Calculated properties

At the r²SCAN+rVV10 level, Tl2Ge2Se5 in C2/c shows a ΔE_hull of 0.0 meV atom⁻¹, an energy of cohesion of 3.33 eV per atom, a volumetric mass density of 6.06 g/cm3 and a formation energy per atom including spin-orbit coupling of -0.371 eV per atom. When it is measured, the density is 6 g/cm³ (Tl4Ge4S10 type, X-ray density, X-ray diffraction).